First-principles data

formula	symmetry	theory	remark	mixing enthalpy with respect to Pm-3m MgY3O and Pm-3m MgIn3O [meV per atom]
In2MgOY	#123	HSE06	doubtful: the cell and its end members may not have kept one structure	-305.3